At the rev-vdW-DF2 level, the band of the rock of NH2 bonded to Si (the 2nd highest in wavenumber of 3 such; one mode per cell) at the reacting site after the step N-H* + Hf(NMe2)4 → N-Hf(NMe2)3* + HNMe2 on β-Si3N4(0001) covered with NH2 (6.0 nm⁻²) and NH (6.0 nm⁻²) (cell area 1.5 nm²) (remark: not checked against measurements; the product may have lower forms) shows an absolute IR intensity A per cell (E-field perpendicular to the surface) of 88 km/mol. According to r²SCAN+rVV10, the band of the bend of OH bonded to Si (mixed with the Si-O stretch of OH bonded to Si; one mode per cell) at the reacting site before the step O-MoCl4* + SiH4 → O-MoHCl3* + SiH3Cl (earlier: MoCl5 binds at O-H and loses Cl as HCl) on α-cristobalite SiO2(101) with 4.9 single silanols per nm² (1.6 nm² cell) (remark: not checked against measurements) has an absolute IR intensity A per cell (E-field perpendicular to the surface) of 5.4 km/mol.